Computed values

Compound & Space group & Theory & B0 [GPa] \\
\hline
hexagonal Ga2PdPtTi2 & P-6m2 & PET-OMAD-S (machine-learned potential) & 157 \\